TaB2 (P6/mmm), interstitial chlorine (Cl_i) diffusion by RPBE on rescaled r2SCAN geometries (remark: not checked against measurements; the real crystal is probably full of vacancies, unlike this ideal one; the small cell strains the interstitial, raising its energy; the small cell strains the saddle, raising its energy) => activation energy for migration in the (001) plane neglecting zero-point energy 0.84 eV, ZPE-corrected (001) in-plane migration barrier (ZPE from r2SCAN) 0.82 eV
TiB2 (P6/mmm), interstitial nitrogen (N_i) diffusion by r²SCAN (remark: not checked against measurements; one hop wasn't confirmed by a DFT saddle, so a barrier may be higher; reaching this path from the most stable site may cost more) => activation energy for migration in the (001) plane neglecting zero-point energy 0.40 eV, migration energy E_m within the (001) plane including zero-point energy 0.36 eV
Ta2N (P-31m), interstitial bromine (Br_i) diffusion by RPBE on rescaled r2SCAN geometries (remark: not checked against measurements; the lowest interstitial has a host atom off its site, which may take a high barrier to reach; in the undisturbed crystal it would dissolve less, bind to vacancies more strongly and perhaps move faster; the small cell strains the interstitial, raising its energy; the small cell strains the saddle, raising its energy; reaching this path from the most stable site may cost more) => activation energy for migration in the (001) plane neglecting zero-point energy 0.58 eV, ZPE-corrected (001) in-plane migration barrier (ZPE from r2SCAN) 0.57 eV
NbB2 (P6/mmm), interstitial fluorine (F_i) diffusion by PBEsol on rescaled r2SCAN geometries (remark: not checked against measurements; the real crystal is probably full of vacancies, unlike this ideal one) => activation energy for migration in the (001) plane neglecting zero-point energy 0.47 eV, ZPE-corrected (001) in-plane migration barrier (ZPE from r2SCAN) 0.45 eV
NbN (P-6m2), interstitial carbon (C_i) diffusion, in its equilibrium configuration C kicks out a host N atom and occupies its site by RPBE on rescaled r2SCAN geometries (remark: not checked against measurements) => activation energy for migration in the (001) plane neglecting zero-point energy 2.09 eV, ZPE-corrected (001) in-plane migration barrier (ZPE from r2SCAN) 2.03 eV
V2AlC (P63/mmc), Cl migration by the interstitial mechanism by PBEsol on rescaled r2SCAN geometries (remark: not checked against measurements) => activation energy for migration in the (001) plane neglecting zero-point energy 1.64 eV, ZPE-corrected (001) in-plane migration barrier (ZPE from r2SCAN) 1.62 eV